DFT results

Formula & Symmetry & Case & Method & Remark & Result & lab value \\
\hline
Ba3SiO5 & I4/mcm & Cr substituting for Si, 1 in 4 & r2SCAN & - & lattice parameter a 7.297 Å; cell parameter along the c axis 11.38 Å; mean distance between the dopant and its 4 nearest neighbours 1.761 Å; atomic volume change ΔΩ/Ω_0 0.941 % & - \\
Ta2NbSi2 & P4/mbm & Sc substituting for Nb, 1 in 6 & r2SCAN & - & lattice parameter a 6.726 Å; cell parameter along the c axis 3.494 Å; mean distance between the dopant and its 4 nearest neighbours 2.656 Å; atomic volume change ΔΩ/Ω_0 0.426 % & - \\
B1 Ge2 Si7 Sn2 & Cm, No. 8 & pair in the far arrangement & r2SCAN & - & lattice parameter a 13.49 Å; unit-cell parameter b 7.776 Å; cell parameter along the c axis 11.79 Å; minimum distance between the two boron atoms 4.211 Å & - \\
Co1 Ir3 Si2 & Pmc2_1, No. 26 & - & PBEsol & - & lattice parameter a 3.913 Å; unit-cell parameter b 7.521 Å; cell parameter along the c axis 5.175 Å; crystallographic density D_x 15.09 g cm⁻³; mean nearest-neighbor separation 2.400 Å; minimum interatomic distance 2.360 Å & - \\
Ti10Ge3Si3 & P-62m & - & r2SCAN & - & lattice parameter a 7.494 Å; cell parameter along the c axis 5.158 Å & - \\
tritin tetroxide (Sn3O4) & P2_1/c, No. 14 & - & r2SCAN+D3(BJ) & - & lattice parameter a 8.158 Å; unit-cell parameter b 4.850 Å; cell parameter along the c axis 5.755 Å; β (conventional cell) 94.82 deg & - \\
Co1 O6 Re1 Sr2 & P2_1/c, No. 14 & nitrogen substituting for oxygen (site 1 of 3), 1 in every 24 substituted & r2SCAN & not the ground state & lattice parameter a 5.596 Å; unit-cell parameter b 5.570 Å; cell parameter along the c axis 9.625 Å; mean distance between the dopant and its 2 nearest neighbours 1.845 Å; atomic volume change ΔΩ/Ω_0 0.080 % & - \\
Bi3SbS2Te4 & Pm & P substituting for Sb, 1 in 4 & r2SCAN+D3(BJ) & - & lattice parameter a 7.234 Å; unit-cell parameter b 4.299 Å; cell parameter along the c axis 10.47 Å; mean distance between the dopant and its 6 nearest neighbours 3.033 Å; atomic volume change ΔΩ/Ω_0 0.433 % & - \\
Ce1 Hg3 & P6_3/mmc, No. 194 & - & PBEsol & - & lattice parameter a 6.684 Å; cell parameter along the c axis 4.922 Å; crystallographic density D_x 12.94 g cm⁻³; mean nearest-neighbor separation 3.114 Å; minimum interatomic distance 3.100 Å & a = 6.755 Å (Ni3Sn type) \\
SrNbIr2Al & I-4m2 & - & r2SCAN & - & lattice parameter a 4.253 Å; cell parameter along the c axis 11.11 Å & - \\
Ca1 La2 Mg5 & C2/m, No. 12 & - & r2SCAN & - & lattice parameter a 7.262 Å; unit-cell parameter b 7.262 Å; cell parameter along the c axis 9.475 Å & - \\
C4 Si2 Ta3 Ti3 & P-3m1, No. 164 & - & r2SCAN & - & lattice parameter a 3.111 Å; cell parameter along the c axis 17.71 Å & - \\
Au1 Mg1 Y2 & P4/mmm, No. 123 & - & r2SCAN & - & lattice parameter a 3.690 Å; cell parameter along the c axis 7.375 Å; crystallographic density D_x 6.600 g cm⁻³; mean nearest-neighbor separation 3.153 Å; minimum interatomic distance 3.108 Å & - \\
Ba2BiTaO6 & R-3 & Co substituting for Bi, 1 in 4 & r2SCAN & - & lattice parameter a 5.993 Å; cell parameter along the c axis 14.60 Å; mean distance between the dopant and its 6 nearest neighbours 2.209 Å; atomic volume change ΔΩ/Ω_0 -4.074 % & - \\
Al4 Ca2 Ge1 Pd3 & P-4m2, No. 115 & silicon substituting for aluminum (site 3 of 3), dopant: Si, 12.5% & r2SCAN & - & lattice parameter a 4.199 Å; cell parameter along the c axis 10.69 Å; mean distance between the dopant and its 5 nearest neighbours 2.480 Å; atomic volume change ΔΩ/Ω_0 -1.014 % & - \\
Ag1 Au4 Cu2 & Pbam, No. 55 & - & r2SCAN & - & lattice parameter a 5.351 Å; unit-cell parameter b 10.29 Å; cell parameter along the c axis 4.223 Å & - \\
chalcopyrite zinc tin arsenide & I-42d, No. 122 & cadmium substituting for zinc, 1 in every 8 substituted & r2SCAN & - & lattice parameter a 5.902 Å; cell parameter along the c axis 11.79 Å; mean distance between the dopant and its 4 nearest neighbours 2.614 Å; atomic volume change ΔΩ/Ω_0 1.479 % & - \\
KNa2VO4 & I-42m & Cs substituting for Na, 1 in 8 & r2SCAN & - & lattice parameter a 5.725 Å; cell parameter along the c axis 7.777 Å; mean distance between the dopant and its 4 nearest neighbours 2.824 Å; atomic volume change ΔΩ/Ω_0 6.768 % & - \\
GaPbIO6 & P312 & - & HSE06 & - & lattice parameter a 5.148 Å; cell parameter along the c axis 5.466 Å; crystallographic density D_x 6.617 g cm⁻³; mean nearest-neighbor separation 1.967 Å; minimum interatomic distance 1.878 Å & - \\
EuFCl & P4/nmm & - & PBEsol & - & lattice parameter a 4.020 Å; cell parameter along the c axis 6.909 Å; crystallographic density D_x 6.139 g cm⁻³; mean nearest-neighbor separation 2.651 Å; minimum interatomic distance 2.473 Å & a = 4.098 Å (PbFCl type) \\
Sc3RhGa3Si2 & P31m & Zr substituting for Sc, 1 in 9 & r2SCAN & - & lattice parameter a 6.579 Å; cell parameter along the c axis 4.025 Å; mean distance between the dopant and its 15 nearest neighbours 3.083 Å; atomic volume change ΔΩ/Ω_0 -0.067 % & - \\
CsNaCd2Sb2 & P-3m1 & Ge substituting for Sb, 1 in 8 & r2SCAN & - & lattice parameter a 4.854 Å; cell parameter along the c axis 9.543 Å; mean distance between the dopant and its 3 nearest neighbours 2.669 Å; atomic volume change ΔΩ/Ω_0 -1.273 % & - \\
ruthenium(III) iodide (RuI3) & P-31m, No. 162 & cobalt substituting for ruthenium, 1 in every 6 substituted & r2SCAN+rVV10 & - & lattice parameter a 6.786 Å; cell parameter along the c axis 6.551 Å; mean distance between the dopant and its 6 nearest neighbours 2.604 Å; atomic volume change ΔΩ/Ω_0 0.691 % & - \\
Au1 In1 Sn1 & F-43m, No. 216 & zinc substituting for indium, 1 in every 8 substituted & r2SCAN & - & lattice parameter a 6.591 Å; mean distance between the dopant and its 4 nearest neighbours 2.774 Å; atomic volume change ΔΩ/Ω_0 -1.817 % & - \\